Computed values

alpha-quartz SiO2 (space group P3221), As on Si's site next to P on Si's site, charge +1, spin 1/2, about C1 symmetry, nucleus: O with 1 Si at 1.65 Å and 1 As at 1.78 Å, 1.78 Å from the atom with the most spin by PBEsol on HSE06 geometries (remark: this charge is never the stable one) -> isotropic hyperfine interaction with the oxygen-17 nucleus -53.7 MHz, ¹⁷O dipolar hyperfine coupling T (A∥ = a_iso + 2T) -39.7 MHz, nuclear quadrupole coupling constant of ¹⁷O -5.96 MHz, ∫(ρ↑ − ρ↓) dV over the atom's Voronoi cell 0.229 electrons